Simulation summary

RuAl (Pm-3m), randomly placed Sn atoms on Al sites, 11.8 per 100 lattice sites, or 24% of the Al sites by DFT (PBEsol) => shortest distance from Sn to the nearest Sn 3.01 Å, shortest distance from Sn to the nearest Al 2.96 Å, shortest distance from Sn to the nearest Ru 2.59 Å, shortest distance from Al to the nearest Al 2.92 Å, shortest distance from Al to the nearest Ru 2.54 Å, shortest distance from Ru to the nearest Ru 2.91 Å